Relaxed structures from a DFT study of Ta on Hf's site next to interstitial H in HfZrO4 (Pc)

They can include metastable forms and reference structures, such as a clean host or a free molecule. Learned potentials proposed many of the starting structures, and made any amorphous part.

A periodic cell (HHf23O96TaZr24, charge -2), relaxed in DD-r2SCAN (20.5% exact exchange):
145
Lattice="-5.2573 -10.0683 5.0593 -5.2122 5.0342 -10.1186 5.2723 -5.0342 -10.1186" pbc="T T T"
Zr -0.069 -1.267 -17.64
O -1.523 -5.033 -16.575
O -1.364 0.158 -16.425
O -0.742 -2.328 -15.964
Hf -2.408 -6.196 -15.179
Hf -2.378 -1.198 -15.185
Ta 0.577 -3.612 -14.882
H 0.804 -1.9 -14.437
O -1.131 -4.804 -14.012
O -3.776 -5.214 -13.908
O -3.777 -0.193 -13.937
O -1.137 0.165 -13.927
O -4.504 -7.902 -13.354
O -1.885 -7.189 -13.352
O -4.498 -2.868 -13.36
O -1.884 -2.14 -13.351
O 0.49 -3.193 -12.782
Zr -0.13 -6.174 -12.68
Zr -2.71 -3.86 -12.677
Zr -2.722 1.164 -12.671
Zr -2.733 -8.895 -12.597
Zr -5.346 -6.215 -12.632
Zr 2.468 -3.846 -12.634
Zr -0.081 -1.21 -12.617
O -3.984 -5.203 -11.373
O -1.362 -4.857 -11.404
O 3.925 -4.861 -11.376
O -3.972 -0.208 -11.398
O -1.342 0.173 -11.406
O -4.038 -10.216 -11.32
O -1.407 -9.918 -11.341
O 1.301 -5.31 -11.348
O -5.926 -2.187 -10.854
O -3.281 2.159 -10.87
O -3.314 -7.851 -10.825
O -5.921 -7.201 -10.816
O -0.693 -7.224 -10.828
O -3.282 -2.863 -10.821
O 2.005 -2.902 -10.68
O -0.668 -2.127 -10.716
Hf 0.238 -3.862 -10.173
Hf -5.046 1.152 -10.172
Hf -5.035 -8.872 -10.082
Hf 0.179 -8.906 -10.104
Hf -2.41 -6.185 -10.123
Hf 2.844 -6.211 -10.121
Hf -5.037 -3.846 -10.106
Hf -2.414 -1.176 -10.123
Hf -2.521 -11.342 -9.977
O -3.795 -5.203 -8.856
O 1.449 -5.224 -8.858
O -6.42 -4.853 -8.853
O -1.169 -4.819 -8.888
O -3.817 -0.216 -8.86
O -6.403 0.183 -8.901
O -1.177 0.181 -8.884
O -3.746 -10.098 -8.79
O -1.156 -9.872 -8.822
O 4.09 -4.875 -8.839
O -4.519 2.181 -8.469
O -4.522 -7.852 -8.279
O 0.693 -7.894 -8.306
O -7.142 -7.205 -8.32
O -1.909 -7.156 -8.308
O 3.341 -7.203 -8.325
O -4.542 -2.864 -8.295
O 0.701 -2.892 -8.277
O -7.136 -2.195 -8.346
O -1.932 -2.131 -8.27
O -1.976 -12.11 -8.098
Zr -2.784 1.159 -7.656
Zr 2.492 -8.879 -7.57
Zr -5.378 -6.194 -7.575
Zr -0.124 -6.187 -7.608
Zr 2.501 -3.875 -7.592
Zr -7.999 -3.847 -7.578
Zr -2.765 -3.835 -7.592
Zr -0.13 -1.19 -7.599
Zr -0.127 -11.234 -7.55
Zr -2.713 -8.843 -7.541
Zr -5.394 -1.138 -7.529
O -3.985 -10.271 -6.284
O 1.173 -10.23 -6.286
O -1.385 -9.858 -6.272
O -9.234 -5.247 -6.303
O -3.998 -5.21 -6.305
O 1.239 -5.222 -6.323
O -6.63 -4.848 -6.299
O -1.381 -4.825 -6.33
O -4.027 -0.069 -6.253
O -1.398 0.203 -6.343
O -3.435 2.34 -6.108
O 1.886 -7.881 -5.763
O -5.935 -7.218 -5.774
O -0.717 -7.202 -5.785
O -8.565 -2.854 -5.789
O 1.935 -2.861 -5.76
O -3.329 -2.831 -5.772
O -0.693 -2.164 -5.764
O -0.664 -12.235 -5.695
O -3.325 -7.874 -5.73
O -5.935 -2.208 -5.75
Hf -5.051 -8.898 -5.052
Hf -7.68 -6.22 -5.052
Hf -2.43 -6.178 -5.056
Hf 0.197 -3.858 -5.07
Hf -2.435 -1.15 -5.074
Hf 0.196 -13.953 -5.036
Hf -2.412 -11.248 -5.03
Hf 0.167 -8.883 -5.048
Hf -5.057 -3.867 -5.031
O -3.808 -10.25 -3.781
O -1.187 -9.881 -3.768
O -9.022 -5.215 -3.768
O -3.809 -5.224 -3.778
O -6.425 -4.859 -3.775
O -1.187 -4.848 -3.815
O -3.846 -0.248 -3.784
O -1.193 0.178 -3.82
O -7.137 -7.226 -3.29
O -1.914 -7.205 -3.264
O 0.705 -2.88 -3.259
O -1.927 -2.165 -3.271
O -1.921 -12.217 -3.191
O -4.555 -7.913 -3.214
O -4.551 -2.88 -3.225
Zr -2.772 -8.885 -2.514
Zr -5.432 -6.222 -2.478
Zr -0.149 -6.216 -2.545
Zr -2.783 -3.837 -2.51
Zr -0.152 -1.174 -2.536
O -4.02 -10.265 -1.252
O -1.405 -4.875 -1.289
O -1.4 -9.871 -1.241
O -4.042 -5.236 -1.238
O -0.732 -2.222 -0.777
O -3.354 -7.88 -0.707
O -3.319 -2.893 -0.681
O -6.028 -7.239 -0.626
Hf -2.446 -11.238 0
Hf -5.077 -8.908 0.002
Hf -2.445 -6.198 0.011
O -3.826 -10.252 1.266
O -3.815 -5.225 1.281
O -4.589 -7.915 1.823

A periodic cell (HHf23O96TaZr24), relaxed in r2SCAN:
145
Lattice="-5.2808 -10.1022 5.078 -5.2348 5.0511 -10.1561 5.2962 -5.0511 -10.1561" pbc="T T T"
Zr -0.088 -1.203 -17.76
O -1.365 -4.862 -16.485
O -1.35 0.234 -16.474
O -0.682 -2.186 -15.938
Hf -2.426 -6.229 -15.226
Hf 0.217 -3.881 -15.234
Hf -2.411 -1.172 -15.222
O -3.819 -5.242 -13.97
O -1.168 -4.863 -13.963
O -3.789 -0.187 -13.956
O -1.154 0.172 -13.956
O -4.534 -7.912 -13.365
O -1.906 -7.21 -13.406
O -4.552 -2.892 -13.401
O 0.726 -2.884 -13.437
O -1.912 -2.176 -13.409
Zr -2.752 -8.907 -12.687
Zr -0.117 -6.233 -12.69
Zr -2.765 -3.889 -12.696
Zr 2.518 -3.866 -12.695
Zr -0.119 -1.2 -12.682
Zr -2.742 1.206 -12.7
Zr -5.481 -6.247 -12.628
O -4.006 -10.291 -11.407
O -1.372 -9.912 -11.42
O -4.007 -5.249 -11.415
O 1.25 -5.242 -11.405
O -1.373 -4.853 -11.405
O 3.869 -4.859 -11.395
O -3.997 -0.177 -11.411
O -1.379 0.19 -11.413
O -0.695 -7.239 -10.866
O -3.309 -2.855 -10.866
O 1.904 -2.841 -10.929
O -3.328 2.213 -10.88
O -3.319 -7.921 -10.834
O -0.686 -2.186 -10.848
O -5.909 -2.116 -10.808
O -5.909 -7.161 -10.743
Hf -2.432 -11.273 -10.169
Hf 0.203 -8.923 -10.162
Hf -2.43 -6.22 -10.154
Hf 0.205 -3.879 -10.153
Hf -2.426 -1.165 -10.157
Hf -5.061 1.169 -10.163
Hf -5.045 -8.946 -10.125
Hf 2.843 -6.239 -10.15
Hf -5.028 -3.842 -10.131
O -3.813 -10.288 -8.892
O -1.188 -9.903 -8.895
O -3.806 -5.232 -8.884
O 1.471 -5.231 -8.882
O -6.46 -4.893 -8.901
O -1.165 -4.861 -8.877
O 4.11 -4.942 -8.877
O -3.812 -0.192 -8.887
O -6.447 0.198 -8.883
O -1.179 0.191 -8.889
O -1.916 -12.276 -8.376
O -7.194 -7.226 -8.438
O -4.544 2.168 -8.353
O -4.55 -7.946 -8.309
O 0.709 -7.928 -8.341
O -1.922 -7.205 -8.322
O 3.34 -7.234 -8.32
O -4.549 -2.888 -8.293
O 0.753 -2.877 -8.313
O -7.189 -2.173 -8.33
O -1.906 -2.17 -8.331
Zr -0.128 -11.28 -7.645
Zr -2.761 -8.912 -7.61
Zr 2.493 -8.924 -7.607
Zr -5.411 -6.238 -7.629
Zr -0.131 -6.237 -7.594
Zr -8.036 -3.88 -7.618
Zr -2.757 -3.873 -7.596
Zr 2.515 -3.885 -7.631
Zr -5.408 -1.177 -7.609
Zr -0.136 -1.182 -7.616
Zr -2.763 1.181 -7.616
O -4.027 -10.281 -6.344
O 1.236 -10.289 -6.339
O -1.382 -9.906 -6.33
O -9.318 -5.208 -6.338
O -4.029 -5.247 -6.336
O 1.249 -5.211 -6.323
O -6.664 -4.868 -6.343
O -1.39 -4.867 -6.321
O -4.022 -0.192 -6.334
O -1.388 0.189 -6.333
O -0.7 -12.3 -5.903
O -3.332 -7.918 -5.77
O 1.913 -7.907 -5.774
O -5.989 -7.257 -5.82
O -0.701 -7.245 -5.775
O -8.612 -2.863 -5.764
O -3.322 -2.868 -5.767
O -5.972 -2.191 -5.78
O -0.689 -2.192 -5.786
O -3.348 2.198 -5.808
O 1.955 -2.824 -5.68
Hf -2.439 -11.296 -5.119
Hf -5.079 -8.928 -5.087
Hf 0.188 -8.943 -5.06
Hf -7.721 -6.211 -5.072
Hf -2.441 -6.232 -5.066
Hf -5.075 -3.876 -5.081
Hf -2.435 -1.175 -5.071
Hf 0.145 -13.933 -5.038
Hf 0.187 -3.871 -5.048
O -3.827 -10.332 -3.809
O -1.234 -9.957 -3.776
O -9.085 -5.22 -3.807
O -3.826 -5.245 -3.811
O -6.454 -4.862 -3.817
O -1.192 -4.87 -3.805
O -3.822 -0.186 -3.812
O -1.175 0.181 -3.803
O -1.802 -12.514 -3.563
O -4.565 -7.948 -3.266
O -7.196 -7.219 -3.272
O -4.572 -2.884 -3.26
O -1.937 -2.164 -3.256
O -1.932 -7.229 -3.241
O 0.673 -2.905 -3.218
Zr -2.792 -8.933 -2.537
Zr -5.409 -6.233 -2.541
Zr -0.141 -6.233 -2.518
Zr -2.785 -3.866 -2.538
Zr -0.142 -1.187 -2.52
H -2.295 -11.437 -1.872
O -4.043 -5.232 -1.262
O -1.409 -4.846 -1.259
O -4.043 -10.263 -1.224
O -1.345 -9.712 -1.147
O -3.361 -7.883 -0.722
O -5.992 -7.239 -0.725
O -3.357 -2.861 -0.712
O -0.724 -2.194 -0.707
Ta -2.418 -11.238 -0.105
Hf -5.095 -8.908 0.009
Hf -2.451 -6.221 -0.001
O -3.79 -10.332 1.211
O -3.844 -5.237 1.261
O -4.569 -7.949 1.803

A periodic cell (HHf23O96TaZr24, charge -1, net moment 1 μB), relaxed in r2SCAN:
145
Lattice="-5.2808 -10.1022 5.078 -5.2348 5.0511 -10.1561 5.2962 -5.0511 -10.1561" pbc="T T T"
Zr -0.108 -1.194 -17.749
O -1.372 -4.868 -16.485
O -1.402 0.066 -16.466
O -0.684 -2.224 -15.917
Hf -2.415 -6.246 -15.24
Hf 0.215 -3.887 -15.229
Hf -2.443 -1.195 -15.209
O -3.792 -5.224 -13.997
O -1.165 -4.863 -13.958
O -3.821 -0.211 -13.944
O -1.203 0.222 -13.949
O -4.481 -7.902 -13.507
O -1.902 -7.212 -13.401
O -4.531 -2.887 -13.423
O 0.725 -2.887 -13.417
O -1.906 -2.167 -13.388
Zr -5.402 -6.233 -12.784
Zr -2.768 -8.92 -12.699
Zr -0.117 -6.229 -12.684
Zr -2.753 -3.883 -12.687
Zr 2.516 -3.867 -12.692
Zr -0.119 -1.18 -12.699
Zr -2.785 1.152 -12.648
O -4.045 -10.245 -11.417
O -1.397 -9.909 -11.413
O -6.179 -7.586 -11.376
O -4.017 -5.268 -11.433
O 1.256 -5.238 -11.388
O -1.369 -4.853 -11.4
O 3.889 -4.863 -11.405
O -4.014 -0.201 -11.399
O -1.376 0.18 -11.403
O -0.71 -7.25 -10.87
O -3.324 -2.875 -10.861
O 1.934 -2.841 -10.911
O -5.957 -2.226 -10.866
O -3.396 -7.867 -10.836
O -0.672 -2.186 -10.839
O -3.313 2.161 -10.801
Hf -2.434 -11.278 -10.164
Hf 0.204 -8.922 -10.157
Hf -2.415 -6.211 -10.151
Hf -5.057 -3.905 -10.153
Hf -5.104 -8.884 -10.138
Hf 2.841 -6.206 -10.126
Hf 0.247 -3.862 -10.112
Hf -2.425 -1.186 -10.146
Hf -5.071 1.18 -10.143
Ta -7.41 -6.382 -10.008
H -5.645 -6.584 -9.607
O -3.832 -10.305 -8.915
O -1.182 -9.914 -8.904
O -3.789 -5.215 -8.886
O -1.151 -4.857 -8.877
O 4.127 -4.847 -8.857
O -3.815 -0.203 -8.881
O -6.446 0.188 -8.884
O -1.181 0.201 -8.891
O 1.508 -5.199 -8.848
O -6.506 -4.735 -8.834
O -1.925 -12.265 -8.35
O 0.713 -7.919 -8.345
O -1.916 -7.203 -8.334
O 3.353 -7.231 -8.341
O -4.553 -2.884 -8.334
O 0.757 -2.868 -8.285
O -1.919 -2.171 -8.341
O -7.204 -2.136 -8.31
O -4.567 2.149 -8.316
O -4.57 -8.006 -8.248
O -7.279 -7.123 -8.098
Zr -0.122 -11.298 -7.641
Zr -2.764 -8.912 -7.636
Zr 2.502 -8.929 -7.623
Zr -5.394 -6.221 -7.627
Zr -0.093 -6.199 -7.596
Zr -8.052 -3.896 -7.647
Zr -2.756 -3.86 -7.598
Zr -5.405 -1.194 -7.608
Zr -0.126 -1.165 -7.623
Zr -2.773 1.18 -7.62
Zr 2.617 -3.748 -7.506
O -4.022 -10.284 -6.367
O 1.242 -10.291 -6.353
O -1.367 -9.893 -6.363
O -9.283 -5.245 -6.352
O -4.011 -5.244 -6.337
O 1.234 -5.175 -6.303
O -1.392 -4.857 -6.324
O -6.638 -4.846 -6.318
O -4.031 -0.191 -6.327
O -1.424 0.183 -6.332
O -0.694 -12.296 -5.85
O -3.306 -7.926 -5.778
O 1.914 -7.902 -5.814
O -0.685 -7.218 -5.775
O -8.595 -2.864 -5.812
O -3.34 -2.861 -5.784
O -5.956 -2.183 -5.763
O -0.71 -2.186 -5.783
O -3.35 2.203 -5.797
O -5.938 -7.223 -5.739
O 1.93 -2.788 -5.653
Hf -2.452 -11.253 -5.153
Hf 0.196 -13.978 -5.094
Hf -5.063 -8.923 -5.082
Hf 0.19 -8.922 -5.099
Hf -7.689 -6.229 -5.087
Hf -2.445 -6.233 -5.069
Hf -5.08 -3.889 -5.075
Hf -2.449 -1.175 -5.075
Hf 0.171 -3.859 -5.048
O -3.82 -10.289 -3.854
O -1.205 -9.882 -3.825
O -9.081 -5.249 -3.817
O -3.832 -5.237 -3.809
O -6.465 -4.856 -3.798
O -1.21 -4.864 -3.802
O -3.825 -0.194 -3.796
O -1.191 0.187 -3.812
O -1.936 -12.262 -3.45
O -4.551 -7.934 -3.263
O -1.934 -2.172 -3.262
O -7.204 -7.213 -3.246
O -1.941 -7.222 -3.242
O -4.569 -2.882 -3.248
O 0.662 -2.935 -3.19
Zr -0.137 -1.187 -2.551
Zr -2.79 -8.955 -2.512
Zr -5.417 -6.247 -2.533
Zr -0.166 -6.25 -2.536
Zr -2.786 -3.866 -2.527
O -4.103 -10.223 -1.348
O -4.049 -5.233 -1.256
O -1.374 -10.031 -1.223
O -1.412 -4.876 -1.247
O -3.339 -7.915 -0.706
O -5.98 -7.25 -0.712
O -3.353 -2.845 -0.702
O -0.712 -2.185 -0.698
Hf -5.077 -8.968 -0.022
Hf -2.457 -6.24 0.01
O -3.822 -10.372 1.201
O -3.848 -5.235 1.254
O -4.578 -7.961 1.795

A periodic cell (HHf23O96TaZr24, charge -2), relaxed in r2SCAN:
145
Lattice="-5.2808 -10.1022 5.078 -5.2348 5.0511 -10.1561 5.2962 -5.0511 -10.1561" pbc="T T T"
Zr -0.067 -1.272 -17.71
O -1.533 -5.05 -16.634
O -1.374 0.156 -16.483
O -0.739 -2.342 -16.016
Hf -2.42 -6.218 -15.237
Hf -2.389 -1.202 -15.242
Ta 0.584 -3.619 -14.946
H 0.825 -1.904 -14.496
O -1.133 -4.816 -14.07
O -3.789 -5.235 -13.959
O -3.789 -0.196 -13.99
O -1.138 0.168 -13.979
O -4.526 -7.932 -13.404
O -1.896 -7.211 -13.401
O -4.521 -2.88 -13.41
O -1.896 -2.145 -13.401
O 0.497 -3.2 -12.843
Zr -5.368 -6.238 -12.68
Zr -0.131 -6.191 -12.734
Zr -2.722 -3.872 -12.727
Zr 2.485 -3.859 -12.677
Zr -0.079 -1.21 -12.667
Zr -2.733 1.168 -12.721
Zr -2.742 -8.926 -12.644
O -4.059 -10.253 -11.358
O -1.415 -9.95 -11.379
O 1.305 -5.327 -11.388
O -4.004 -5.221 -11.412
O -1.369 -4.871 -11.446
O 3.942 -4.878 -11.413
O -3.992 -0.21 -11.439
O -1.35 0.173 -11.446
O -3.328 -7.875 -10.862
O -5.948 -7.23 -10.854
O -0.695 -7.25 -10.867
O -3.297 -2.871 -10.859
O -5.952 -2.197 -10.892
O -3.295 2.168 -10.907
O -0.672 -2.141 -10.757
O 2.009 -2.907 -10.719
Hf -2.419 -6.206 -10.165
Hf 2.858 -6.233 -10.161
Hf 0.241 -3.876 -10.21
Hf -2.421 -1.182 -10.165
Hf -5.068 1.154 -10.213
Hf -5.055 -8.903 -10.121
Hf 0.178 -8.936 -10.144
Hf -5.058 -3.859 -10.145
Hf -2.532 -11.387 -10.008
O -1.157 -9.902 -8.853
O -3.807 -5.223 -8.889
O 1.46 -5.244 -8.891
O -6.444 -4.867 -8.885
O 4.113 -4.889 -8.87
O -1.17 -4.832 -8.922
O -3.83 -0.224 -8.896
O -6.427 0.185 -8.934
O -1.176 0.183 -8.918
O -3.758 -10.132 -8.82
O -4.545 2.181 -8.499
O -7.178 -7.226 -8.35
O 3.352 -7.224 -8.354
O -7.171 -2.2 -8.378
O -4.546 -7.881 -8.309
O 0.692 -7.923 -8.337
O -1.921 -7.177 -8.34
O -4.567 -2.876 -8.326
O 0.702 -2.904 -8.308
O -1.942 -2.138 -8.303
O -1.987 -12.148 -8.123
Zr -2.793 1.16 -7.693
Zr -0.126 -11.273 -7.58
Zr -2.722 -8.87 -7.569
Zr 2.503 -8.91 -7.602
Zr -5.399 -6.214 -7.606
Zr -0.124 -6.207 -7.639
Zr -8.033 -3.86 -7.609
Zr 2.514 -3.889 -7.621
Zr -2.777 -3.847 -7.623
Zr -0.128 -1.194 -7.629
Zr -5.416 -1.141 -7.559
O -1.39 -4.84 -6.351
O -1.407 0.205 -6.364
O -4.005 -10.305 -6.303
O 1.174 -10.266 -6.305
O -1.394 -9.89 -6.29
O -9.277 -5.267 -6.322
O -4.018 -5.227 -6.324
O 1.241 -5.241 -6.343
O -6.662 -4.863 -6.319
O -4.05 -0.069 -6.275
O -3.443 2.343 -6.133
O 1.896 -7.906 -5.782
O -5.961 -7.245 -5.793
O -0.72 -7.228 -5.804
O -8.603 -2.862 -5.809
O 1.943 -2.868 -5.779
O -3.344 -2.836 -5.793
O -5.962 -2.217 -5.768
O -0.697 -2.174 -5.783
O -0.669 -12.281 -5.713
O -3.339 -7.896 -5.747
Hf 0.198 -14.001 -5.056
Hf -5.07 -8.927 -5.072
Hf 0.167 -8.912 -5.069
Hf -7.712 -6.241 -5.074
Hf -2.44 -6.196 -5.076
Hf -5.078 -3.879 -5.051
Hf 0.199 -3.87 -5.091
Hf -2.444 -1.153 -5.096
Hf -2.421 -11.286 -5.05
O -3.819 -10.286 -3.794
O -1.187 -9.912 -3.781
O -9.058 -5.237 -3.78
O -3.822 -5.243 -3.79
O -6.449 -4.872 -3.788
O -1.189 -4.86 -3.829
O -3.859 -0.244 -3.802
O -1.193 0.181 -3.832
O -7.173 -7.248 -3.304
O -1.927 -7.227 -3.276
O 0.703 -2.892 -3.271
O -1.941 -2.168 -3.283
O -1.933 -12.257 -3.203
O -4.58 -7.941 -3.225
O -4.574 -2.888 -3.238
Zr -0.15 -6.236 -2.557
Zr -2.784 -8.914 -2.525
Zr -5.456 -6.241 -2.488
Zr -2.796 -3.847 -2.521
Zr -0.151 -1.178 -2.547
O -4.041 -10.3 -1.253
O -1.415 -4.891 -1.29
O -1.41 -9.905 -1.241
O -4.063 -5.253 -1.239
O -0.736 -2.234 -0.778
O -3.37 -7.904 -0.707
O -3.335 -2.9 -0.68
O -6.055 -7.265 -0.624
Hf -2.456 -11.276 -0.001
Hf -5.1 -8.938 0
Hf -2.456 -6.219 0.009
O -3.839 -10.29 1.271
O -3.829 -5.246 1.285
O -4.613 -7.945 1.831
